Calculated properties

compound & symmetry & theory & enthalpy of formation [eV atom⁻¹] \\
\hline
monoclinic Tm$_{3}$O$_{4}$F & C2/c & r2SCAN & -4.08 \\
tetragonal Mg$_{2}$Zn$_{2}$Te$_{3}$I$_{2}$ & I-4m2 & r2SCAN+rVV10 & -0.84 \\
GaAlGeSiAs2 & Pmn21 & r2SCAN & -0.33 \\
rhombohedral MgSi$_{2}$P$_{2}$Cl$_{2}$ & R3m & r2SCAN+rVV10 & -1.04 \\